Simulation summary

crystal	case	functional	remark	result
clean (110)-oriented In0.5Ga0.5As surface	Cl atom (bonded to As of the surface) of reacted Cl2 (split into Cl (on In) and Cl (on As)), coverage 0.69 × 10¹⁴ cm⁻²	r²SCAN ΔSCF on r²SCAN+rVV10 geometries	its lab check passed, but had no case like this; the alloy is an ordered stand-in; other products may be lower	core-level Cl 2p3/2 binding energy (from the vacuum level of the adsorbate-free surface, calibrated to one measured line) 203.55 eV
pristine Ta(110)	Cl atom (in Cl3Hf; bonded to Hf) of the adsorbed product of the step HfCl4 → HfCl3* + Cl*, coverage 0.81 × 10¹⁴ cm⁻²	RPBE ΔSCF on r²SCAN+rVV10 geometries	its lab check passed, but had no case like this; the product may have lower forms; a charge-transfer final state, so the main line may lie higher	core-level Cl 2p3/2 binding energy (from the Fermi level, calibrated to one measured line) 198.90 eV
amorphous Si2N2O with 1.7 NH2, 3.4 OH and 3.4 NH per nm²	Cl atom (bonded to Hf; one of 4 alike) of intact adsorbed HfCl4, coverage 0.85 per nm²	HSE06 ΔSCF on r²SCAN+rVV10 geometries	its lab check passed, but had no case like this; one small patch, and a learned potential made the glass; the surface is metastable, as it has a lower form	core-level Cl 2p3/2 binding energy (from the vacuum level of the adsorbate-free surface, calibrated to one measured line) 203.64 eV
clean β-Ga2O3(010) surface	Cl atom (bonded to 2 Ga of the surface) of reacted Cl2 (split into Cl (on O) and Cl (on Ga)), coverage 0.73 × 10¹⁴ cm⁻²	PBEsol ΔSCF on r²SCAN+rVV10 geometries	its lab check passed, but had no case like this; the surface is metastable, as it has a lower form; other products may be lower	core-level Cl 2p3/2 binding energy (from the vacuum level of the adsorbate-free surface, calibrated to one measured line) 205.49 eV
o-phase Hf0.5Zr0.5O2(100) on an amorphous SiO2 layer	added Cl atom (bonded to 1 Zr at 2.40 Å and 2 Hf at 2.52 to 2.83 Å; 0.6 Å into the orthorhombic Hf0.5Zr0.5O2 from the interface) at an O vacancy with added Cl (charge +1; 0.6 Å into the orthorhombic Hf0.5Zr0.5O2 from the interface) in a stack	HSE06 ΔSCF	atoms' shifts narrowly missed their lab check; one small model of the interface; the alloy is an ordered stand-in	core-level Cl 2p3/2 binding energy (from the valence band maximum of orthorhombic Hf0.5Zr0.5O2, calibrated to one measured line) 196.68 eV
am-InGaZnO4 with a surface OH concentration of 6.9 per nm²	Cl atom (in ClHInO; bonded to In; accepting an H bond from O) of the adsorbed product of the step O-InCl2* + H2O → O-InCl(OH)* + HCl (earlier: InCl3 monomer binds at O-H and loses Cl as HCl), coverage 0.86 × 10¹⁴ cm⁻²	HSE06 ΔSCF on r²SCAN+rVV10 geometries	its lab check passed, but had no case like this; one small patch, and a learned potential made the glass; the surface is metastable, as it has a lower form; the product may have lower forms	core-level Cl 2p3/2 binding energy (from the vacuum level of the adsorbate-free surface, calibrated to one measured line) 203.57 eV
bare rutile-phase SnO2 (110) substrate	Cl atom (bonded to Sn of the surface) of reacted SiMe3Cl (split into C3H9Si (on O) and Cl (on Sn)), coverage 0.78 × 10¹⁴ cm⁻²	HSE06 ΔSCF on r²SCAN+rVV10 geometries	its lab check passed, but had no case like this; other products may be lower	core-level Cl 2p3/2 binding energy (from the vacuum level of the adsorbate-free surface, calibrated to one measured line) 204.34 eV
bare Rh(111)	Cl atom (in Cl2OW; bonded to W) of reacted WOCl4 (split into Cl2OW (on Rh) and 2 × Cl (on Rh)), coverage 1.01 per nm²	r²SCAN ΔSCF on r²SCAN+rVV10 geometries	its lab check passed, but had no case like this; other products may be lower	core-level Cl 2p3/2 binding energy (from the Fermi level, calibrated to one measured line) 198.67 eV
bare Pt(111)	Cl atom (in Cl2Si; bonded to Si; one of 2 alike) of reacted SiH2Cl2 (split into Cl2Si (on Pt) and 2 × H (on Pt)), coverage 0.94 per nm²	PBEsol ΔSCF on r²SCAN+rVV10 geometries	its lab check passed, but had no case like this; other products may be lower	core-level Cl 2p3/2 binding energy (from the Fermi level, calibrated to one measured line) 198.71 eV
clean Si(111) 2×2, adatom/rest-atom reconstructed	Cl atom (in ClMoO2; bonded to Mo) of reacted MoO2Cl2 (split into ClMoO2 (on Si) and Cl (on Si)), coverage 0.65 × 10¹⁴ cm⁻²	r²SCAN ΔSCF on r²SCAN+rVV10 geometries	its lab check passed, but had no case like this; the real surface's full reconstruction is left out; other products may be lower	core-level Cl 2p3/2 binding energy (from the vacuum level of the adsorbate-free surface, calibrated to one measured line) 203.46 eV
α-cristobalite SiO2(101) slab with single (Q3) silanols at a coverage of 4.9 nm⁻²	Cl atom (in Cl3H2NW; bonded to W; one of 3 alike) of the adsorbed product of the step O-WCl4* + NH3 → O-WCl3(NH2)* + HCl (earlier: WCl5 binds at O-H and loses Cl as HCl), coverage 0.61 × 10¹⁴ cm⁻²	HSE06 ΔSCF on r²SCAN+rVV10 geometries	its lab check passed, but had no case like this; the product may have lower forms	core-level Cl 2p3/2 binding energy (from the vacuum level of the adsorbate-free surface, calibrated to one measured line) 204.41 eV
hydroxylated monoclinic HfO2(-111), with 2.3 terminal OH and 2.3 bridging OH per nm²	Cl atom (bonded to Ge; accepting an H bond from O; one of 3 alike) of intact adsorbed GeCl4, coverage 0.76 per nm²	r²SCAN ΔSCF on r²SCAN+rVV10 geometries	its lab check passed, but had no case like this; at best metastable, as a reacted form is lower	core-level Cl 2p3/2 binding energy (from the vacuum level of the adsorbate-free surface, calibrated to one measured line) 203.55 eV
bare CoSi2(111), ending in a Si-Co-Si trilayer	Cl atom (bonded to Si and Co of the surface) of reacted WOCl4 (split into Cl2OW (on Co and Si), Cl (on Si) and Cl (on Co and Si)), coverage 0.91 per nm²	RPBE ΔSCF on r²SCAN+rVV10 geometries	its lab check passed, but had no case like this; other products may be lower	core-level Cl 2p3/2 binding energy (from the Fermi level, calibrated to one measured line) 198.73 eV
clean β-Si3N4(0001) surface	Cl atom (bonded to Si, and to Si of the surface; Cl-Si 2.34 Å, Cl-surface Si 2.24 Å) of intact adsorbed SiHCl3, coverage 0.67 × 10¹⁴ cm⁻²	r²SCAN ΔSCF on r²SCAN+rVV10 geometries	its lab check passed, but had no case like this; the surface is metastable, as it has a lower form; at best metastable, as a reacted form is lower	core-level Cl 2p3/2 binding energy (from the vacuum level of the adsorbate-free surface, calibrated to one measured line) 206.00 eV
clean monoclinic ZrO2(-111) slab	Cl atom (bonded to Mo, and to Zr of the surface; Cl-Mo 2.59 Å, Cl-surface Zr 2.68 Å) of intact adsorbed MoOCl4, coverage 0.75 × 10¹⁴ cm⁻²	PBEsol ΔSCF on r²SCAN+rVV10 geometries	its lab check passed, but had no case like this; partly dissociated, with a bond stretched by over 18%	core-level Cl 2p3/2 binding energy (from the vacuum level of the adsorbate-free surface, calibrated to one measured line) 203.60 eV
ZnO(10-10) (wurtzite, clean surface)	Cl atom (bonded to 2 Zn of the surface) of reacted HCl (split into Cl (on Zn) and H (on O)), coverage 0.75 × 10¹⁴ cm⁻²	PBEsol ΔSCF on r²SCAN+rVV10 geometries	its lab check passed, but had no case like this; other products may be lower	core-level Cl 2p3/2 binding energy (from the vacuum level of the adsorbate-free surface, calibrated to one measured line) 203.79 eV
pristine Cu(111)	Cl atom (bonded to Si) of intact adsorbed SiCl3, coverage 1.14 × 10¹⁴ cm⁻²	RPBE ΔSCF on r²SCAN+rVV10 geometries	its lab check passed, but had no case like this	core-level Cl 2p3/2 binding energy (from the Fermi level, calibrated to one measured line) 199.07 eV
F-covered AlN(0001) (3 F per 4 topmost Al)	Cl atom (bonded to Al of the surface) of reacted SiMe3Cl (split into C3H9Si (on F) and Cl (on Al)), coverage 1.00 × 10¹⁴ cm⁻²	HSE06 ΔSCF on r²SCAN+rVV10 geometries	its lab check passed, but had no case like this; the slab has an unscreened polarization field; the slab's own field lowers the top's lines by roughly 0.55 eV against the substrate's; other products may be lower	core-level Cl 2p3/2 binding energy (from the vacuum level of the adsorbate-free surface, calibrated to one measured line) 204.71 eV
hydroxylated (0001)-oriented α-Al2O3 slab with 5.1 singly coordinated and 5.1 bridging OH groups per nm²	Cl atom (bonded to Hf; one of 2 alike) of intact adsorbed HfCl4, coverage 0.73 × 10¹⁴ cm⁻²	r²SCAN ΔSCF on r²SCAN+rVV10 geometries	its lab check passed, but had no case like this; a bond of the surface opens	core-level Cl 2p3/2 binding energy (from the vacuum level of the adsorbate-free surface, calibrated to one measured line) 204.57 eV
clean (100)-oriented TiN surface	Cl atom (bonded to Ti of the surface) of the adsorbed product of the step TiCl4 → TiCl3* + Cl*, coverage 0.86 × 10¹⁴ cm⁻²	PBEsol ΔSCF on r²SCAN+rVV10 geometries	its lab check passed, but had no case like this; not fully relaxed in its magnetic state; the product may have lower forms	core-level Cl 2p3/2 binding energy (from the Fermi level, calibrated to one measured line) 198.00 eV
amorphous SiO2 on amorphous InGaZnO4 (model 2)	added Cl atom (bonded to 2 Zn at 2.28 to 2.51 Å with an angle of 106°; 3.7 Å into the amorphous InGaZnO4 from the interface) at an O vacancy with added 2 Cl (charge 0; 1.9 Å into the amorphous InGaZnO4 from the interface) in a stack	r²SCAN ΔSCF on HSE06 geometries	atoms' shifts narrowly missed their lab check; one small model of the interface; includes a wider rearrangement of the stack	core-level Cl 2p3/2 binding energy (from the valence band maximum of amorphous InGaZnO4, calibrated to one measured line) 196.76 eV
(100)-oriented Si0.5Ge0.5 in the 2×1 dimer reconstruction with one chemisorbed Cl at every dimer atom	surface Cl atom (bonded to Si of the adsorbate; 3.5 Å above the adsorbate-free surface's top heavy atom) beside reacted SiH2I2 (split into ClH2ISi (with Cl from the slab, with no bond to the surface) and I (on Ge)), coverage 0.82 × 10¹⁴ cm⁻²	PBEsol ΔSCF on r²SCAN+rVV10 geometries	its lab check passed, but had no case like this; one random arrangement of the alloy; other products may be lower	core-level Cl 2p3/2 binding energy (from the vacuum level of the adsorbate-free surface, calibrated to one measured line) 205.19 eV
bare bixbyite In2O3(111)	Cl atom (bonded to Mo, and to In of the surface) of intact adsorbed MoO2Cl2, coverage 0.56 per nm²	PBEsol ΔSCF on r²SCAN+rVV10 geometries	its lab check passed, but had no case like this; at best metastable, as a reacted form is lower	core-level Cl 2p3/2 binding energy (from the vacuum level of the adsorbate-free surface, calibrated to one measured line) 204.50 eV
bare Mo(110)	Cl atom (bonded to W) of intact adsorbed WCl5, coverage 0.89 per nm²	r²SCAN ΔSCF on r²SCAN+rVV10 geometries	its lab check passed, but had no case like this; at best metastable, as a reacted form is lower; a charge-transfer final state, so the main line may lie higher	core-level Cl 2p3/2 binding energy (from the Fermi level, calibrated to one measured line) 197.25 eV